At the HSE06 level, RhCoPtAl in No. 47 (++− spin pattern) shows a maximum spin magnetic moment on a single atom of 2.339 μB.

According to TM, Na2UBr6 in Fm-3m has a maximum spin magnetic moment on a single atom of 2.104 μB.

According to HSE06, LaRh2O6 in No. 162 (+2.4% (10-10) biaxial strain) has a maximum spin magnetic moment on a single atom of 0.783 μB.

At the PBEsol level, MnTiF6 in No. 2 (-1% (010) biaxial strain) shows a maximum spin magnetic moment on a single atom of 4.274 μB, a strain energy per atom of 0.387 meV/atom and an average in-plane stress (tensile positive) of -0.380 GPa.

At the HSE06 level, MnNiGe in No. 194 (magnetic ordering: 90° spiral) shows a maximum spin magnetic moment on a single atom of 3.862 μB.

At the r²SCAN level, RuSi3O8 in Immm shows a maximum spin magnetic moment on a single atom of 1.470 μB.

According to HSE06, Mo2InGaO8 in No. 44 (at p = 2.5 GPa) has a maximum spin magnetic moment on a single atom of 1.052 μB.

At the HSE12 level, NiCl3 in No. 167 shows a maximum spin magnetic moment on a single atom of 1.339 μB.

According to rev-vdW-DF2, VTe2 in P63mc (at 1 GPa) (remark: doubtful) has a maximum spin magnetic moment on a single atom of 0.733 μB, a magnetocrystalline anisotropy K per atom (K > 0 for an easy axis) of -0.148 meV/atom and a MAE density (easy axis if positive) of -0.971 MJ/m³.

At the PBEsol level, K2VCl3F in Immm (spins alternating (110) planes) shows a maximum spin magnetic moment on a single atom of 2.077 μB and an energy relative to the solution obtained from ferromagnetic initial spins of -70.53 meV per V atom.

At the rev-vdW-DF2 level, BaVS3 in No. 221 (at p = 6 GPa) (remark: doubtful) shows a maximum spin magnetic moment on a single atom of 0.222 μB.

According to rVV10, A15 V3Ga (remark: doubtful) has a maximum spin magnetic moment on a single atom of 0.098 μB.